Ca4Ag3Bi8 (P-4m2), neutral calcium vacancy (11-fold site), supercell of 30 atoms by DFT (PBEsol) => mean radial displacement of the defect's first coordination shell (positive outward) -0.108 angstrom, maximum change in position of a host atom 0.647 angstrom
cubic Laves phase YbIr2, neutral iridium vacancy, supercell of 24 atoms by DFT (r2SCAN) => mean radial displacement of the defect's first coordination shell (positive outward) 0.025 angstrom, maximum change in position of a host atom 0.070 angstrom
CdHg2ZnTe4 (P1), neutral Cd vacancy, 32-atom cell by DFT (r2SCAN) => mean radial displacement of the defect's first coordination shell (positive outward) -0.281 angstrom, maximum change in position of a host atom 0.357 angstrom
ScHfZr2N4 (P2/m), neutral scandium vacancy, supercell of 32 atoms by DFT (r2SCAN) => mean radial displacement of the defect's first coordination shell (positive outward) 0.103 angstrom, maximum change in position of a host atom 0.120 angstrom
NbSnPt2S8 (C2/m), neutral sulfur vacancy (site 3 of 4), supercell of 24 atoms by r2SCAN+rVV10 => mean radial displacement of the defect's first coordination shell (positive outward) 0.011 angstrom, maximum change in position of a host atom 0.111 angstrom
NbOBr3 (P-421m), neutral bromine vacancy (1-fold site), supercell of 40 atoms by r2SCAN+D3(BJ) => mean radial displacement of the defect's first coordination shell (positive outward) 0.516 angstrom, maximum change in position of a host atom 0.554 angstrom
Nb4GaTe6Se2 (Imm2), neutral tellurium antisite on the niobium site (next to 3 Nb, 1 Se and 5 Te), supercell of 26 atoms by DFT (r2SCAN) => mean radial displacement of the defect's first coordination shell (positive outward) 0.118 angstrom, maximum change in position of a host atom 0.401 angstrom
Cd3ZnSTe3 (Amm2), neutral zinc vacancy, supercell of 32 atoms by DFT (r2SCAN) => mean radial displacement of the defect's first coordination shell (positive outward) 0.159 angstrom, maximum change in position of a host atom 0.446 angstrom
Ge2Si5C5 (P3m1), neutral germanium vacancy (3-fold site), supercell of 48 atoms by DFT (r2SCAN) => mean radial displacement of the defect's first coordination shell (positive outward) 0.122 angstrom, maximum change in position of a host atom 0.125 angstrom
CsPH (P1), neutral hydrogen vacancy (3-fold site), supercell of 36 atoms by hybrid DFT (HSE06) => mean radial displacement of the defect's first coordination shell (positive outward) 0.028 angstrom, maximum change in position of a host atom 0.140 angstrom
PtPdTe2Se2 (Pc), neutral platinum vacancy, supercell of 24 atoms by DFT (r2SCAN) => mean radial displacement of the defect's first coordination shell (positive outward) 0.050 angstrom, maximum change in position of a host atom 0.177 angstrom
TiNb2Ru6Al3 (I4/mmm), neutral ruthenium vacancy (next to 4 Al, 2 Nb and 2 Ti), supercell of 24 atoms by DFT (r2SCAN) => mean radial displacement of the defect's first coordination shell (positive outward) -0.009 angstrom, maximum change in position of a host atom 0.055 angstrom
Ca2LaCu4Si4 (Immm), neutral copper vacancy (3-fold site), supercell of 33 atoms by DFT (r2SCAN) => mean radial displacement of the defect's first coordination shell (positive outward) 0.108 angstrom, maximum change in position of a host atom 0.165 angstrom
ordered PtSe1.6Te0.4 (P3m1), neutral platinum vacancy (site 1 of 5), supercell of 45 atoms by r2SCAN+D3(BJ) => mean radial displacement of the defect's first coordination shell (positive outward) 0.097 angstrom, maximum change in position of a host atom 0.233 angstrom
ordered PbS0.625Se0.375 (P-1), neutral sulfur vacancy (site 2 of 3), supercell of 32 atoms by DFT (r2SCAN) => mean radial displacement of the defect's first coordination shell (positive outward) -0.064 angstrom, maximum change in position of a host atom 0.102 angstrom
ordered ZnSe0.75Te0.25 (Amm2), neutral tellurium antisite on the selenium site (site 1 of 2), supercell of 32 atoms by DFT (r2SCAN) => mean radial displacement of the defect's first coordination shell (positive outward) 0.130 angstrom, maximum change in position of a host atom 0.149 angstrom
Sc4SnC2Se (P-6m2), neutral carbon vacancy, supercell of 32 atoms by DFT (r2SCAN) => mean radial displacement of the defect's first coordination shell (positive outward) 0.106 angstrom, maximum change in position of a host atom 0.116 angstrom
FrTl2In (P21/m), neutral indium vacancy, supercell of 32 atoms by DFT (PBEsol) => mean radial displacement of the defect's first coordination shell (positive outward) -0.121 angstrom, maximum change in position of a host atom 0.387 angstrom
W3MoC4 (P-6m2), neutral Mo vacancy, 32-atom cell by DFT (r2SCAN) => mean radial displacement of the defect's first coordination shell (positive outward) 0.089 angstrom, maximum change in position of a host atom 0.099 angstrom
GaAl4B3N8 (Cm), neutral N vacancy (site 2 of 8), 32-atom cell by hybrid DFT (HSE06) => mean radial displacement of the defect's first coordination shell (positive outward) 0.149 angstrom, maximum change in position of a host atom 0.370 angstrom
NbTe5 (Cmcm), neutral tellurium antisite on the niobium site, supercell of 36 atoms by r2SCAN+D3(BJ) => mean radial displacement of the defect's first coordination shell (positive outward) 0.174 angstrom, maximum change in position of a host atom 0.285 angstrom
Li4CdP2 (R-3m), neutral phosphorus antisite on the cadmium site, supercell of 28 atoms by DFT (PBEsol) => mean radial displacement of the defect's first coordination shell (positive outward) -0.464 angstrom, maximum change in position of a host atom 0.566 angstrom
Ag5Al (P4/mmm), neutral Al vacancy, 24-atom cell by DFT (r2SCAN) => mean radial displacement of the defect's first coordination shell (positive outward) -0.035 angstrom, maximum change in position of a host atom 0.059 angstrom
SrAu2AgZn2 (P-3m1), neutral strontium vacancy, supercell of 36 atoms by DFT (r2SCAN) => mean radial displacement of the defect's first coordination shell (positive outward) -0.026 angstrom, maximum change in position of a host atom 0.149 angstrom